DFT results

rhombohedral barium bismuthate, Hf$_{Ba}$ center, 1 in every 8 substituted / DFT-r2SCAN / computed largest gap near E$_F$: 0.773 eV / computed occupied-unoccupied gap: 0.000 eV
KRhTe$_2$ (#160), Sn$_{Rh}$ center, 1 in every 7 substituted / DFT-HSE06 / computed largest gap near E$_F$: 0.490 eV / computed occupied-unoccupied gap: 0.264 eV / net spin magnetic moment per cell: 0.999 Bohr magnetons / largest single-site spin moment (m$_{max}$): 0.145 Bohr magnetons